Relaxed structures from a DFT study of interstitial O near the interface of monoclinic HfO2(001) on amorphous SiO2

They can include metastable forms and reference structures, such as a clean host or a free molecule. Learned potentials proposed many of the starting structures, and made any amorphous part.

A periodic cell (Hf50O179Si39, charge +1, net moment 1 μB), relaxed in r2SCAN:
268
Lattice="11.4649 0 0 0.1224 11.5557 0 0 0 26.6217" pbc="T T T"
O 10.468 1.895 0.133
O 0.533 4.139 0.076
O 2.85 8.705 0.103
O 7.88 8.929 0.115
O 3.398 11.39 0.133
O 1.167 6.792 0.244
O 6.177 4.244 0.336
O 9.625 5.371 0.51
O 2.77 2.361 0.55
O 0.566 9.376 0.559
O 7.408 0.273 0.772
O 5.427 7.056 0.791
Hf 3.516 6.838 0.948
Hf 5.596 11.505 0.868
Hf 9.967 9.081 0.998
Hf 0.767 2.287 1.236
Hf 7.785 4.539 1.274
Hf 9.107 0.833 1.439
Hf 4.732 3.288 1.411
Hf 0.118 5.636 1.597
Hf 2.386 10.157 1.562
Hf 6.814 8.024 1.677
O 1.166 0.363 1.803
O 3.59 4.96 1.772
O 8.299 2.73 1.852
O 5.848 9.741 1.935
O 10.615 7.407 2.025
O 5.479 1.543 2.434
O 10.127 10.739 2.441
O 7.751 6.216 2.486
O 0.901 3.828 2.566
O 3.277 8.416 2.588
O 8.6 8.722 2.735
O 3.908 11.049 2.747
O 10.806 1.802 2.766
O 1.658 6.328 2.847
O 6.293 4.082 2.851
O 10.304 5.156 3.24
O 3.538 2.911 3.265
O 1.262 9.796 3.324
O 8.165 0.62 3.364
O 5.894 7.62 3.531
Hf 0.196 0.05 3.674
Hf 7.138 2.345 3.718
Hf 2.603 4.668 3.712
Hf 9.481 7.017 3.717
Hf 4.831 9.378 3.758
Hf 3.967 1.111 4.054
Hf 1.766 7.977 4.149
Hf 8.662 10.34 4.119
Hf 10.853 3.398 4.165
Hf 6.313 5.733 4.187
O 1.937 0.828 4.424
O 8.854 3.096 4.529
O 4.314 5.436 4.489
O 6.645 10.082 4.472
O 11.221 7.599 4.583
O 5.862 1.339 5.074
O 1.302 3.662 5.123
O 8.216 5.959 5.143
O 10.548 10.574 5.083
O 3.644 8.268 5.184
O 11.141 1.498 5.355
O 6.594 3.803 5.407
O 2.051 6.1 5.436
O 8.933 8.415 5.383
O 4.348 10.745 5.362
O 3.591 2.062 5.943
O 10.493 4.416 5.989
O 1.364 8.974 5.985
O 8.276 11.298 5.978
O 5.952 6.597 6.09
Hf 1.586 1.756 6.293
Hf 6.271 10.98 6.307
Hf 8.476 4.085 6.36
Hf 3.925 6.374 6.379
Hf 10.839 8.642 6.352
Hf 9.902 0.439 6.722
Hf 5.329 2.76 6.729
Hf 0.769 5.08 6.796
Hf 7.701 7.364 6.796
Hf 3.113 9.672 6.762
O 8.963 2.26 7.143
O 4.35 4.537 7.145
O 6.681 9.122 7.098
O 2.117 11.449 7.056
O 11.312 6.873 7.256
O 6.217 1.059 7.685
O 1.65 3.369 7.727
O 10.886 10.293 7.681
O 8.573 5.67 7.803
O 3.995 7.962 7.791
O 4.775 10.536 7.947
O 0.096 1.311 7.963
O 7.007 3.645 8.013
O 9.345 8.218 8.021
O 2.441 5.928 8.056
O 8.849 0.118 8.544
O 4.292 2.437 8.568
O 2.038 9.318 8.607
O 11.162 4.722 8.668
O 6.667 7.05 8.722
Hf 7.91 1.889 8.911
Hf 5.665 8.812 8.941
Hf 1.079 11.132 8.885
Hf 3.322 4.195 8.959
Hf 10.229 6.535 9.072
Hf 4.712 0.603 9.296
Hf 9.387 9.85 9.347
Hf 0.157 2.893 9.377
Hf 7.097 5.213 9.448
Hf 2.482 7.518 9.438
O 2.711 0.261 9.665
O 7.393 9.594 9.683
O 9.638 2.454 9.888
O 5.072 4.9 9.87
O 0.515 7.132 9.948
O 11.28 10.113 10.248
O 6.596 0.847 10.27
O 2.052 3.12 10.299
O 8.963 5.41 10.446
O 4.396 7.729 10.432
O 5.148 10.221 10.52
O 0.462 0.982 10.551
O 7.331 3.303 10.553
O 2.783 5.582 10.65
O 9.643 7.971 10.684
O 4.326 1.58 11.113
O 8.98 10.977 11.132
O 2.102 8.792 11.193
O 11.287 3.791 11.312
Hf 2.324 1.151 11.534
O 6.692 6.08 11.522
Hf 9.225 3.629 11.612
Hf 4.701 5.909 11.642
Hf 7.084 10.485 11.576
Hf 11.483 8.372 11.691
Hf 6.141 2.203 11.81
Hf 10.615 0.041 11.86
Hf 1.632 4.467 11.979
Hf 3.97 9.437 11.959
Hf 8.379 7.024 12.319
O 7.473 8.739 12.301
O 3.012 11.055 12.319
O 4.968 3.82 12.531
O 1.549 7.288 12.626
O 9.64 1.671 12.842
O 10.932 9.905 12.766
O 7.215 0.684 12.891
O 2.533 2.821 12.879
O 7.615 3.093 13.069
O 9.45 4.925 13.091
O 10.448 7.155 13.1
O 4.131 7.697 13.077
O 5.494 10.485 13.078
O 0.713 0.641 13.164
O 3.225 5.442 13.22
O 0.623 5.12 13.52
Si 3.995 3.009 13.583
Si 2.789 6.945 13.649
O 4.771 1.527 13.653
Si 8.241 1.722 13.684
Si 10.639 5.696 13.877
O 8.031 6.854 14.277
O 1.602 9.807 14.286
Si 5.186 11.538 14.275
Si 0.859 11.279 14.496
O 3.838 3.482 15.07
O 2.366 7.4 15.137
O 3.97 10.874 15.063
O 10.842 11.018 15.153
O 8.189 1.672 15.303
O 6.168 0.187 15.412
O 8.976 9.04 15.357
O 10.545 5.462 15.464
Si 1.606 8.782 15.559
O 1.625 0.43 15.677
Si 8.2 7.627 15.67
O 11.514 8.564 15.896
Si 10.326 9.688 15.951
Si 6.883 1.347 16.272
O 6.753 7.864 16.321
Si 2.956 11.084 16.297
O 5.967 2.692 16.424
Si 4.585 3.557 16.497
O 4.757 5.142 16.73
O 2.395 9.606 16.725
O 9 6.849 16.876
Si 10.263 5.855 17.007
O 3.576 0.303 17.491
O 10.049 10.076 17.472
O 3.534 2.956 17.554
O 0.082 6.609 17.638
O 4.579 7.681 17.62
O 7.19 0.736 17.733
Si 6.105 8.251 17.739
Si 4.172 6.129 17.887
O 6.337 9.833 17.878
O 10.026 4.579 18.013
O 2.584 6.006 18.043
Si 3.131 1.616 18.35
O 1.549 1.488 18.578
Si 7.019 11.02 18.739
Si 1.176 6.269 18.773
Si 10.011 10.388 19.041
O 6.707 7.539 19.082
O 4.921 5.601 19.216
O 10.799 0.126 19.308
O 8.444 10.62 19.413
Si 10.719 4.171 19.453
O 0.677 4.942 19.551
Si 0.389 1.271 19.69
O 3.965 1.655 19.711
O 10.978 2.609 19.676
O 1.287 7.499 19.797
O 10.673 9.169 19.883
O 5.921 11.315 19.88
Si 6.161 6.302 19.976
O 7.357 5.255 20.21
Si 0.635 8.758 20.543
O 1.715 9.974 20.455
Si 4.75 0.659 20.708
O 9.785 4.568 20.699
O 1.136 0.899 21.097
Si 8.343 4.697 21.364
O 5.537 6.717 21.419
Si 2.106 11.125 21.54
O 3.713 11.385 21.501
O 5.685 1.538 21.662
O 7.727 3.299 21.957
O 5.24 4.101 21.986
O 0.409 8.422 22.116
Si 6.216 2.862 22.375
Si 5.102 5.627 22.535
O 8.488 5.769 22.571
O 1.607 10.582 23.002
O 3.63 5.809 23.121
O 7.63 8.044 23.441
Si 0.638 9.325 23.434
Si 7.593 6.423 23.74
O 6.137 5.77 23.771
O 6.105 2.478 23.958
O 10.683 9.834 23.993
O 10.112 0.749 24.359
O 11.189 3.064 24.446
O 1.764 4.649 24.383
O 6.553 8.472 24.363
O 3.553 1.486 24.635
Si 3.266 5.189 24.578
O 1.264 8.437 24.63
O 8.204 10.521 24.553
O 10.805 5.617 24.786
Si 9.751 10.826 24.835
Si 4.849 2.459 24.957
O 4.208 3.934 25.004
Si 0.363 4.414 25.08
Si 11.062 1.681 25.227
O 8.213 6.12 25.202
Si 7.145 9.632 25.395
O 1.111 1.161 25.691
O 3.436 6.267 25.714
Si 9.716 6.296 25.762
O 5.841 10.423 25.845
Si 2.746 1.164 26.004
O 10.138 7.806 26.046
Si 1.341 8.276 26.224
O 5.225 1.894 26.451
O 9.93 10.831 26.458

A periodic cell (Hf50O179Si39, charge +2), relaxed in r2SCAN:
268
Lattice="11.4649 0 0 0.1224 11.5557 0 0 0 26.6217" pbc="T T T"
O 10.473 1.893 0.131
O 0.542 4.135 0.075
O 2.859 8.7 0.109
O 7.885 8.925 0.111
O 3.401 11.384 0.138
O 1.175 6.791 0.248
O 6.177 4.236 0.332
O 9.637 5.367 0.514
O 2.78 2.354 0.556
O 0.575 9.373 0.562
O 7.415 0.266 0.779
O 5.435 7.04 0.805
Hf 3.52 6.831 0.945
Hf 5.604 11.501 0.857
Hf 9.973 9.079 0.991
Hf 0.774 2.284 1.229
Hf 7.788 4.538 1.263
Hf 9.117 0.83 1.433
Hf 4.734 3.282 1.402
Hf 0.125 5.634 1.591
Hf 2.392 10.152 1.563
Hf 6.821 8.025 1.67
O 1.17 0.356 1.808
O 8.3 2.729 1.848
O 3.586 4.951 1.775
O 5.843 9.734 1.933
O 10.623 7.406 2.028
O 5.483 1.542 2.435
O 10.136 10.737 2.447
O 7.759 6.214 2.484
O 0.909 3.826 2.566
O 3.281 8.412 2.598
O 8.605 8.722 2.733
O 10.811 1.803 2.763
O 6.298 4.084 2.845
O 3.909 11.046 2.757
O 1.66 6.33 2.854
O 10.314 5.156 3.245
O 3.547 2.908 3.28
O 1.273 9.793 3.344
O 8.175 0.62 3.368
O 5.91 7.623 3.539
Hf 0.2 0.044 3.667
Hf 7.14 2.341 3.703
Hf 2.608 4.664 3.704
Hf 9.487 7.015 3.706
Hf 4.835 9.372 3.754
Hf 3.971 1.105 4.051
Hf 8.668 10.338 4.112
Hf 10.858 3.394 4.153
Hf 6.32 5.732 4.172
Hf 1.77 7.971 4.153
O 1.94 0.829 4.428
O 8.857 3.099 4.524
O 4.319 5.446 4.482
O 6.649 10.092 4.467
O 11.224 7.604 4.59
O 5.864 1.335 5.076
O 1.305 3.65 5.128
O 8.22 5.957 5.142
O 10.556 10.564 5.092
O 3.649 8.261 5.194
O 11.14 1.493 5.351
O 6.592 3.799 5.401
O 2.053 6.088 5.439
O 8.931 8.412 5.381
O 4.346 10.73 5.372
O 3.596 2.035 5.969
O 10.497 4.413 5.992
O 1.378 8.938 6.035
O 8.283 11.293 5.983
O 5.959 6.586 6.096
Hf 1.589 1.745 6.285
Hf 8.478 4.089 6.341
Hf 10.84 8.643 6.347
Hf 6.277 10.985 6.294
Hf 3.936 6.374 6.362
Hf 9.909 0.444 6.71
Hf 5.336 2.76 6.718
Hf 0.768 5.072 6.78
Hf 7.704 7.368 6.782
Hf 3.127 9.666 6.771
O 2.091 11.415 7.049
O 8.968 2.266 7.138
O 4.332 4.528 7.132
O 6.672 9.118 7.093
O 11.31 6.863 7.259
O 6.225 1.062 7.686
O 1.655 3.37 7.731
O 10.896 10.296 7.692
O 8.576 5.678 7.802
O 3.998 7.951 7.802
O 4.777 10.541 7.95
O 0.099 1.317 7.96
O 7.01 3.656 8.003
O 9.351 8.225 8.018
O 2.437 5.933 8.057
O 8.861 0.135 8.541
O 4.338 2.459 8.594
O 11.175 4.727 8.685
O 6.671 7.062 8.736
O 2.1 9.33 8.742
Hf 7.913 1.902 8.897
Hf 3.318 4.177 8.94
Hf 5.671 8.821 8.93
Hf 1.087 11.129 8.883
Hf 10.23 6.532 9.054
Hf 4.723 0.605 9.284
Hf 9.392 9.872 9.318
Hf 0.157 2.884 9.368
Hf 7.103 5.216 9.427
Hf 2.477 7.465 9.421
O 2.709 0.351 9.601
O 7.403 9.628 9.657
O 9.637 2.46 9.896
O 5.06 4.928 9.854
O 0.497 7.187 9.965
O 6.609 0.862 10.273
O 2.059 3.095 10.297
O 11.287 10.101 10.266
O 8.96 5.414 10.436
O 0.462 0.977 10.545
O 7.322 3.319 10.546
O 4.362 7.761 10.467
O 5.175 10.234 10.512
O 2.753 5.573 10.648
O 9.583 7.988 10.687
O 4.335 1.531 11.144
O 8.993 10.995 11.116
O 11.292 3.758 11.332
Hf 2.331 1.13 11.51
O 6.679 6.068 11.527
O 2.089 8.495 11.546
Hf 7.106 10.522 11.545
Hf 9.22 3.65 11.606
Hf 4.701 5.89 11.624
Hf 11.33 8.415 11.687
Hf 6.146 2.216 11.806
Hf 10.611 0.088 11.867
Hf 1.631 4.425 11.964
Hf 4.094 9.432 12.004
O 2.898 10.9 12.108
Hf 8.318 7.04 12.333
O 7.384 8.744 12.271
O 4.944 3.822 12.513
O 1.645 7.45 12.496
O 10.874 9.947 12.781
O 7.219 0.704 12.894
O 9.644 1.688 12.861
O 2.527 2.799 12.89
O 7.621 3.114 13.064
O 9.477 4.962 13.07
O 10.4 7.232 13.13
O 4.171 7.691 13.134
O 5.491 10.533 13.078
O 0.736 0.635 13.162
O 3.199 5.457 13.193
O 0.66 5.332 13.405
Si 3.991 3.012 13.589
O 4.774 1.541 13.668
Si 8.24 1.744 13.697
Si 2.831 6.947 13.669
Si 10.646 5.756 13.858
Si 5.072 0.012 14.301
O 7.985 6.862 14.273
O 1.569 9.81 14.279
Si 0.836 11.286 14.507
O 3.941 10.9 15.022
O 3.847 3.525 15.061
O 2.279 7.389 15.099
O 10.817 11.035 15.157
O 8.177 1.69 15.311
O 8.959 9.041 15.342
O 6.167 0.191 15.438
O 10.6 5.465 15.434
Si 1.571 8.794 15.559
O 1.605 0.424 15.689
Si 8.188 7.628 15.672
O 11.487 8.589 15.913
Si 10.291 9.707 15.958
Si 6.882 1.363 16.297
O 6.752 7.862 16.338
Si 2.95 11.086 16.291
O 5.958 2.702 16.424
Si 4.58 3.574 16.503
O 4.757 5.156 16.743
O 2.41 9.595 16.701
O 9.013 6.827 16.836
Si 10.286 5.847 16.984
O 3.584 0.305 17.47
O 3.519 2.954 17.536
O 9.995 10.086 17.474
O 0.091 6.614 17.622
O 4.579 7.696 17.628
O 7.188 0.752 17.753
Si 6.106 8.262 17.756
Si 4.174 6.144 17.904
O 6.351 9.844 17.876
O 10.046 4.568 17.981
O 2.586 6.021 18.036
Si 3.131 1.614 18.342
O 1.552 1.47 18.569
Si 1.177 6.275 18.77
Si 7.017 11.027 18.757
Si 9.998 10.394 19.05
O 6.708 7.552 19.096
O 4.919 5.617 19.231
O 10.8 0.125 19.291
Si 10.724 4.168 19.435
O 8.438 10.635 19.439
O 0.679 4.943 19.536
Si 0.389 1.268 19.682
O 3.971 1.656 19.697
O 10.983 2.608 19.658
O 1.28 7.504 19.791
O 10.668 9.17 19.876
O 5.907 11.307 19.885
Si 6.164 6.312 19.991
O 7.357 5.26 20.209
Si 0.629 8.761 20.543
O 1.708 9.977 20.453
Si 4.743 0.663 20.709
O 9.782 4.57 20.672
O 1.127 0.901 21.094
Si 8.348 4.692 21.356
O 5.547 6.725 21.434
Si 2.098 11.129 21.54
O 3.702 11.396 21.5
O 5.68 1.542 21.657
O 7.733 3.292 21.944
O 5.249 4.104 21.986
O 0.406 8.422 22.115
Si 6.222 2.862 22.369
Si 5.112 5.627 22.542
O 8.499 5.754 22.572
O 1.601 10.585 23.002
O 3.639 5.807 23.127
O 7.647 8.031 23.447
Si 0.64 9.323 23.434
Si 7.605 6.41 23.741
O 6.147 5.761 23.779
O 6.113 2.474 23.954
O 10.685 9.824 24.002
O 10.121 0.744 24.357
O 11.192 3.062 24.445
O 1.774 4.638 24.384
O 6.563 8.463 24.359
O 3.56 1.477 24.635
Si 3.275 5.18 24.579
O 1.273 8.437 24.631
O 8.209 10.522 24.554
O 10.818 5.617 24.788
Si 9.756 10.824 24.834
Si 4.858 2.451 24.951
O 4.215 3.925 25.011
Si 0.371 4.409 25.077
Si 11.068 1.679 25.224
O 8.222 6.106 25.207
Si 7.151 9.625 25.386
O 1.117 1.166 25.7
O 3.444 6.256 25.719
Si 9.725 6.289 25.762
O 5.847 10.415 25.843
Si 2.754 1.159 26.004
O 10.145 7.8 26.051
Si 1.35 8.274 26.223
O 5.233 1.885 26.448
O 9.934 10.831 26.461

A periodic cell (Hf50O179Si39, charge +2), relaxed in r2SCAN:
268
Lattice="11.4649 0 0 0.1224 11.5557 0 0 0 26.6217" pbc="T T T"
O 10.471 1.892 0.131
O 0.54 4.133 0.075
O 2.857 8.698 0.108
O 7.883 8.923 0.112
O 3.399 11.382 0.138
O 1.173 6.789 0.247
O 6.174 4.234 0.332
O 9.635 5.365 0.515
O 2.778 2.351 0.556
O 0.573 9.371 0.561
O 7.413 0.264 0.778
O 5.433 7.038 0.806
Hf 3.519 6.829 0.945
Hf 5.602 11.499 0.856
Hf 9.971 9.077 0.99
Hf 0.772 2.282 1.229
Hf 7.785 4.536 1.262
Hf 9.114 0.829 1.433
Hf 4.731 3.28 1.402
Hf 0.123 5.633 1.591
Hf 2.39 10.15 1.563
Hf 6.819 8.024 1.67
O 1.167 0.354 1.808
O 8.298 2.727 1.848
O 3.583 4.949 1.774
O 5.841 9.733 1.933
O 10.621 7.404 2.028
O 5.481 1.54 2.435
O 10.134 10.736 2.446
O 7.757 6.213 2.484
O 0.907 3.824 2.566
O 3.279 8.411 2.598
O 8.604 8.721 2.733
O 10.809 1.801 2.763
O 6.296 4.082 2.845
O 3.907 11.044 2.756
O 1.658 6.328 2.854
O 10.313 5.155 3.245
O 3.545 2.906 3.279
O 1.271 9.792 3.343
O 8.173 0.619 3.368
O 5.908 7.622 3.539
Hf 0.198 0.043 3.667
Hf 7.138 2.34 3.703
Hf 2.606 4.662 3.704
Hf 9.485 7.013 3.706
Hf 4.832 9.37 3.754
Hf 3.969 1.103 4.051
Hf 8.666 10.337 4.111
Hf 10.856 3.393 4.153
Hf 6.318 5.73 4.172
Hf 1.768 7.969 4.152
O 1.938 0.828 4.428
O 8.855 3.098 4.524
O 4.317 5.445 4.481
O 6.647 10.09 4.467
O 11.223 7.602 4.589
O 5.862 1.333 5.075
O 1.303 3.648 5.127
O 8.218 5.955 5.141
O 10.554 10.562 5.091
O 3.647 8.259 5.194
O 11.139 1.492 5.35
O 6.59 3.798 5.4
O 2.051 6.087 5.439
O 8.929 8.411 5.381
O 4.344 10.729 5.372
O 3.594 2.034 5.969
O 10.495 4.411 5.992
O 1.376 8.936 6.034
O 8.281 11.292 5.982
O 5.957 6.584 6.096
Hf 1.587 1.744 6.284
Hf 8.476 4.087 6.341
Hf 10.838 8.641 6.347
Hf 6.275 10.983 6.294
Hf 3.934 6.373 6.362
Hf 9.907 0.442 6.709
Hf 5.334 2.759 6.717
Hf 0.766 5.071 6.78
Hf 7.702 7.367 6.782
Hf 3.125 9.664 6.771
O 2.089 11.414 7.048
O 8.966 2.264 7.138
O 4.33 4.526 7.131
O 6.67 9.117 7.092
O 11.308 6.862 7.259
O 6.223 1.06 7.685
O 1.653 3.369 7.73
O 10.894 10.294 7.691
O 8.574 5.677 7.801
O 3.996 7.949 7.802
O 4.776 10.539 7.949
O 0.097 1.315 7.959
O 7.008 3.655 8.002
O 9.349 8.223 8.018
O 2.435 5.932 8.057
O 8.859 0.134 8.54
O 4.336 2.458 8.594
O 11.174 4.726 8.685
O 6.67 7.06 8.735
O 2.098 9.328 8.742
Hf 7.911 1.901 8.896
Hf 3.316 4.176 8.939
Hf 5.669 8.819 8.929
Hf 1.085 11.127 8.883
Hf 10.228 6.53 9.053
Hf 4.721 0.603 9.284
Hf 9.391 9.871 9.317
Hf 0.155 2.882 9.368
Hf 7.101 5.215 9.426
Hf 2.475 7.464 9.42
O 2.707 0.35 9.599
O 7.401 9.627 9.656
O 9.635 2.459 9.896
O 5.058 4.927 9.854
O 0.494 7.186 9.964
O 6.607 0.861 10.273
O 2.057 3.094 10.296
O 11.285 10.099 10.265
O 8.958 5.412 10.435
O 0.46 0.975 10.544
O 7.32 3.317 10.546
O 4.36 7.759 10.466
O 5.173 10.233 10.511
O 2.752 5.571 10.647
O 9.581 7.986 10.687
O 4.333 1.529 11.144
O 8.991 10.994 11.115
O 11.29 3.756 11.332
Hf 2.329 1.129 11.509
O 6.677 6.066 11.527
O 2.087 8.493 11.545
Hf 7.104 10.521 11.544
Hf 9.218 3.649 11.605
Hf 4.699 5.889 11.623
Hf 11.328 8.414 11.686
Hf 6.144 2.214 11.805
Hf 10.609 0.087 11.867
Hf 1.629 4.423 11.964
Hf 4.092 9.431 12.003
O 2.896 10.898 12.106
Hf 8.316 7.039 12.332
O 7.383 8.743 12.27
O 4.942 3.821 12.512
O 1.642 7.448 12.495
O 10.871 9.945 12.78
O 7.217 0.703 12.893
O 9.642 1.687 12.861
O 2.525 2.798 12.889
O 7.619 3.112 13.063
O 9.475 4.961 13.07
O 10.399 7.231 13.129
O 4.168 7.691 13.134
O 5.489 10.531 13.075
O 0.735 0.635 13.161
O 3.197 5.455 13.193
O 0.658 5.33 13.405
Si 3.989 3.01 13.588
O 4.773 1.54 13.668
Si 8.237 1.742 13.696
Si 2.828 6.946 13.668
Si 10.644 5.755 13.858
Si 5.07 0.01 14.3
O 7.986 6.863 14.273
O 1.566 9.809 14.278
Si 0.835 11.285 14.505
O 3.939 10.898 15.019
O 3.844 3.523 15.06
O 2.275 7.388 15.097
O 10.814 11.037 15.154
O 8.174 1.688 15.31
O 8.955 9.044 15.344
O 6.165 0.188 15.437
O 10.597 5.464 15.433
Si 1.568 8.793 15.558
O 1.603 0.422 15.688
Si 8.187 7.629 15.672
O 11.484 8.591 15.913
Si 10.289 9.71 15.958
Si 6.878 1.36 16.296
O 6.75 7.858 16.338
Si 2.949 11.084 16.288
O 5.954 2.698 16.423
Si 4.576 3.571 16.503
O 4.755 5.152 16.742
O 2.408 9.593 16.699
O 9.015 6.831 16.836
Si 10.287 5.849 16.984
O 3.585 0.302 17.467
O 3.514 2.951 17.534
O 9.996 10.093 17.473
O 0.094 6.614 17.618
O 4.578 7.693 17.627
O 7.185 0.749 17.752
Si 6.104 8.26 17.755
Si 4.173 6.141 17.904
O 6.348 9.842 17.874
O 10.045 4.573 17.982
O 2.586 6.017 18.038
Si 3.129 1.61 18.34
O 1.551 1.459 18.568
Si 1.177 6.277 18.77
Si 7.014 11.024 18.756
O 6.707 7.551 19.096
Si 9.995 10.394 19.051
O 4.92 5.614 19.23
O 10.793 0.127 19.3
Si 10.723 4.17 19.436
O 8.434 10.631 19.438
O 0.676 4.949 19.54
Si 0.387 1.267 19.684
O 3.971 1.654 19.694
O 10.988 2.611 19.651
O 1.282 7.508 19.788
O 10.666 9.169 19.873
O 5.903 11.303 19.884
Si 6.164 6.31 19.991
O 7.358 5.26 20.211
Si 0.628 8.763 20.541
O 1.705 9.981 20.453
Si 4.742 0.661 20.708
O 9.781 4.564 20.675
O 1.125 0.904 21.096
Si 8.347 4.691 21.358
O 5.545 6.723 21.434
Si 2.096 11.131 21.541
O 3.7 11.398 21.502
O 5.682 1.54 21.653
O 7.731 3.292 21.946
O 5.247 4.102 21.985
O 0.405 8.423 22.113
Si 6.22 2.861 22.369
Si 5.11 5.625 22.541
O 8.5 5.753 22.574
O 1.599 10.585 23.003
O 3.637 5.805 23.127
O 7.645 8.029 23.447
Si 0.638 9.322 23.434
Si 7.604 6.407 23.741
O 6.146 5.758 23.778
O 6.109 2.471 23.952
O 10.684 9.822 24.002
O 10.118 0.742 24.357
O 11.192 3.059 24.444
O 1.771 4.64 24.383
O 6.562 8.46 24.36
O 3.557 1.475 24.635
Si 3.272 5.179 24.579
O 1.271 8.435 24.63
O 8.207 10.519 24.554
O 10.815 5.614 24.788
Si 9.754 10.822 24.834
Si 4.854 2.449 24.951
O 4.212 3.922 25.01
Si 0.369 4.407 25.077
Si 11.066 1.677 25.224
O 8.219 6.104 25.209
Si 7.149 9.623 25.387
O 1.114 1.163 25.7
O 3.443 6.255 25.718
Si 9.722 6.287 25.762
O 5.845 10.413 25.843
Si 2.752 1.157 26.004
O 10.143 7.797 26.05
Si 1.348 8.273 26.222
O 5.23 1.883 26.448
O 9.932 10.829 26.46
